DFT results

Formula	Symmetry	Case	Theory	Result
RuB2	-	(110)-cut slab, t ≈ 7 Å, outermost B atoms replaced with C	LDA	electron work function 5.71 eV
tetragonal VMnIr2	P4/mmm	Ru_{Ir}, 1/16 substitution	MACE-MPA-0 (machine-learned potential)	energy of substitution 0.68 eV